Within r²SCAN, Pd at the Σ11 (332) symmetric tilt grain boundary about [1-10] in bcc Mo (solute on the Mo site 0.7 Å away from the interface plane, boundary area of 0.93 nm² per solute atom) (remark: this method missed its lab check) is found to have an impurity segregation energy with respect to the substitutional position in bulk Mo (negative = attractive) of -1.49 eV.